{"compound": "La/Nb co-doped orthorhombic Pbcn HfO2 with 6.25% La and 6.25% Nb on the cation sites", "system": "cell and ions relaxed to zero stress, single Hf28La2Nb2O64 SQS cell", "method": "PBEsol", "remark": "not checked against measurements", "energy relative to the polar Pca21 phase [meV per formula unit]": 48.8}
{"compound": "Sc/Ta co-doped tetragonal ZrO2 (P42/nmc) with 6.25% Sc and 6.25% Ta on the cation sites", "system": "cell and ions relaxed to zero stress, single Zr28Sc2Ta2O64 SQS cell", "method": "r2SCAN", "remark": "the same calculation in r2SCAN+rVV10 missed its lab check", "energy relative to the polar Pca21 phase [meV per formula unit]": 35.0}
{"compound": "antipolar orthorhombic (Pbca) HfO2 with Sc on 3.12% of the cation sites and Ta on 3.12% of the cation sites", "system": "stress-free, one quasi-random Hf30ScTaO64 cell", "method": "LDA", "remark": "not checked against measurements", "energy relative to the polar Pca21 phase [meV per formula unit]": -18.6}
{"compound": "P42/nmc-phase Hf0.5Zr0.5O2 with 3.12% La and 3.12% Sc cation substitution, compensated by vacancies on 1.56% of the O sites", "system": "cell and ions relaxed to zero stress, single Hf15Zr15LaScO63 SQS cell", "method": "LDA", "remark": "the same calculation in r2SCAN+rVV10 missed its lab check; the tetragonal cell is distorted, and is tetragonal only on average", "energy relative to the polar Pca21 phase [meV per formula unit]": 14.1}
{"compound": "P21/c ZrO2 with 18.8% of the cations replaced by Sn", "system": "cell and ions relaxed to zero stress, single Zr26Sn6O64 SQS cell", "method": "HSE06 on r²SCAN+rVV10 geometries", "remark": "not checked against measurements", "energy relative to the polar Pca21 phase [meV per formula unit]": -51.6}
{"compound": "antipolar orthorhombic (Pbca) ZrO2 with Fe on 18.8% of the cation sites and compensating vacancies on 4.69% of the O sites", "system": "stress-free, one quasi-random Zr26Fe6O61 cell", "method": "r2SCAN", "remark": "not checked against measurements", "energy relative to the polar Pca21 phase [meV per formula unit]": -7.4}
{"compound": "tetragonal (P42/nmc) ZrO2 with Y on 12.5% of the cation sites and compensating vacancies on 3.12% of the O sites, with the dopants clustered on neighbouring sites", "system": "Zr28Y4O62 supercell, zero stress", "method": "r²SCAN+rVV10", "remark": "this method missed its lab check; the polar phase is strongly distorted", "energy relative to the polar Pca21 phase [meV per formula unit]": -31.9}
{"compound": "P21/c HfO2 with 3.12% of the cations replaced by C", "system": "cell and ions relaxed to zero stress, single Hf31CO64 SQS cell", "method": "r2SCAN", "remark": "not checked against measurements", "energy relative to the polar Pca21 phase [meV per formula unit]": -63.6}
{"compound": "antipolar Pbca-Hf0.25Zr0.75O2 with 3.12% O-site vacancies that are not charge-compensated", "system": "cell and ions relaxed to zero stress, single Zr24Hf8O62 SQS cell", "method": "HSE06 on r²SCAN+rVV10 geometries", "remark": "not checked against measurements", "energy relative to the polar Pca21 phase [meV per formula unit]": -11.9}
{"compound": "tetragonal (P42/nmc) ZrO2 with Mn on 6.25% of the cation sites and compensating vacancies on 3.12% of the O sites", "system": "stress-free, one quasi-random Zr30Mn2O62 cell", "method": "r²SCAN+rVV10", "remark": "this method missed its lab check", "energy relative to the polar Pca21 phase [meV per formula unit]": -9.9}
{"compound": "Hf0.5Zr0.5O2 in the antipolar Pbca structure with a cation-site Te doping level of 12.5%", "system": "cell and ions relaxed to zero stress, single Hf14Zr14Te4O64 SQS cell", "method": "HSE06 on r²SCAN+rVV10 geometries", "remark": "not checked against measurements", "energy relative to the polar Pca21 phase [meV per formula unit]": 13.8}
{"compound": "P21/c HfO2 co-doped with 6.25% Y and 3.12% Ce on the cation sublattice, charge-compensated by vacancies on 1.56% of O sites", "system": "cell and ions relaxed to zero stress, single Hf29Y2CeO63 SQS cell", "method": "r2SCAN", "remark": "not checked against measurements", "energy relative to the polar Pca21 phase [meV per formula unit]": -39.9}
{"compound": "tetragonal (P42/nmc) ZrO2 with Mg on 6.25% of the cation sites and compensating vacancies on 3.12% of the O sites", "system": "stress-free, one quasi-random Zr30Mg2O62 cell", "method": "HSE06 on r²SCAN+rVV10 geometries", "remark": "the same calculation in r2SCAN+rVV10 missed its lab check", "energy relative to the polar Pca21 phase [meV per formula unit]": -8.3}
{"compound": "tetragonal (P42/nmc) HfO2 with Sc on 6.25% of the cation sites and compensating vacancies on 1.56% of the O sites", "system": "stress-free, one quasi-random Hf30Sc2O63 cell", "method": "LDA", "remark": "the same calculation in r2SCAN+rVV10 missed its lab check", "energy relative to the polar Pca21 phase [meV per formula unit]": 43.5}
{"compound": "t-phase HfO2 (P42/nmc) with 18.8% Yb (cation-site basis) and 4.69% compensating O vacancies (O-site basis)", "system": "cell and ions relaxed to zero stress, single Hf26Yb6O61 SQS cell", "method": "r²SCAN+rVV10", "remark": "this method missed its lab check; the polar phase is strongly distorted; a more distorted form of the stress-free polar phase is lower; the tetragonal cell is distorted, and is tetragonal only on average; nearer to cubic than to tetragonal", "energy relative to the polar Pca21 phase [meV per formula unit]": -40.7}
{"compound": "Ta/N co-substituted tetragonal HfO2 of space group P42/nmc, with Ta on 6.25% of cation sites and N on 3.12% of anion sites", "system": "cell and ions relaxed to zero stress, single Hf30Ta2O62N2 SQS cell", "method": "r2SCAN", "remark": "the same calculation in r2SCAN+rVV10 missed its lab check; the tetragonal cell is distorted, and is tetragonal only on average", "energy relative to the polar Pca21 phase [meV per formula unit]": 63.3}
{"compound": "antipolar orthorhombic (Pbca) Hf0.5Zr0.5O2 with Al on 6.25% of the cation sites, compensating vacancies on 1.56% of the O sites and uncompensated vacancies on 1.56% of the O sites", "system": "stress-free, one quasi-random Hf15Zr15Al2O62 cell", "method": "r²SCAN+rVV10", "remark": "not checked against measurements", "energy relative to the polar Pca21 phase [meV per formula unit]": 7.3}
{"compound": "monoclinic P21/c ZrO2 co-doped with In (6.25%) and Nb (6.25%) on the cation sublattice", "system": "cell and ions relaxed to zero stress, single Zr28In2Nb2O64 SQS cell", "method": "r2SCAN", "remark": "not checked against measurements", "energy relative to the polar Pca21 phase [meV per formula unit]": -42.7}
{"compound": "vacancy-compensated Er-doped ZrO2 (monoclinic, P21/c) with 12.5% Er on cation sites and 3.12% vacancies on O sites", "system": "cell and ions relaxed to zero stress, single Zr28Er4O62 SQS cell", "method": "r²SCAN+rVV10", "remark": "not checked against measurements; a more distorted form of the stress-free polar phase is lower", "energy relative to the polar Pca21 phase [meV per formula unit]": -30.4}
{"compound": "V/N co-substituted tetragonal Hf0.5Zr0.5O2 of space group P42/nmc, with V on 12.5% of cation sites and N on 6.25% of anion sites", "system": "cell and ions relaxed to zero stress, single Hf14Zr14V4O60N4 SQS cell", "method": "HSE06 on r²SCAN+rVV10 geometries", "remark": "the same calculation in r2SCAN+rVV10 missed its lab check; the tetragonal cell is distorted, and is tetragonal only on average", "energy relative to the polar Pca21 phase [meV per formula unit]": 7.3}
{"compound": "P42/nmc-phase HfO2 with 12.5% Gd and 6.25% Ge cation substitution, compensated by vacancies on 3.12% of the O sites", "system": "cell and ions relaxed to zero stress, single Hf26Gd4Ge2O62 SQS cell", "method": "HSE06 on r²SCAN+rVV10 geometries", "remark": "the same calculation in r2SCAN+rVV10 missed its lab check; the tetragonal cell is distorted, and is tetragonal only on average", "energy relative to the polar Pca21 phase [meV per formula unit]": -39.1}
{"compound": "antipolar orthorhombic (Pbca) HfO2 with La on 6.25% of the cation sites, Ce on 3.12% of the cation sites and compensating vacancies on 1.56% of the O sites", "system": "stress-free, one quasi-random Hf29La2CeO63 cell", "method": "LDA", "remark": "not checked against measurements", "energy relative to the polar Pca21 phase [meV per formula unit]": -9.2}
{"compound": "antipolar Pbca-HfO2 with 6.25% of the host cations replaced by scandium and 6.25% by niobium", "system": "cell and ions relaxed to zero stress, single Hf28Sc2Nb2O64 SQS cell", "method": "r2SCAN", "remark": "not checked against measurements", "energy relative to the polar Pca21 phase [meV per formula unit]": -12.9}
{"compound": "antipolar orthorhombic (Pbca) HfO2 with Y on 6.25% of cation sites, compensating vacancies on 1.56% and uncompensated vacancies on 3.12% of O sites", "system": "cell and ions relaxed to zero stress, single Hf30Y2O61 SQS cell", "method": "r2SCAN", "remark": "not checked against measurements; an electronic state is unsure", "energy relative to the polar Pca21 phase [meV per formula unit]": -3.8}